Calculated properties

Task: estimate the DFT-r2SCAN result for SnZn2GeAs4 (space group No. 82).
Answer: bulk modulus B 66 GPa

Q: What does r²SCAN+rVV10 give for AsN9 (space group No. 14)?
A: The bulk modulus B is 15 GPa.

Task: estimate the DFT-r2SCAN result for SmPd2Al3 (space group P6/mmm).
Answer: bulk modulus B 121 GPa

Q: What does r²SCAN+D4 give for TaTeS (space group No. 164)?
A: The bulk modulus B is 37 GPa.